Computed values

crystal & space group & system & theory & remark & g(EF), electronic density of states per atom at the Fermi level [states/(eV atom)] \\
\hline
ruthenium monoaluminide (RuAl) & Pm-3m & random distribution of aluminum vacancies, 12% Al-site defects, equivalent to 6.1 in every 100 lattice sites, spins initialized ferromagnetically & DFT (PBEsol) & relaxed without spin & 0.87 \\
molybdenum (Mo) & Im-3m & random distribution of W on the Mo sublattice, c = 25.0/100 per lattice site & DFT (PBEsol) & - & 0.53 \\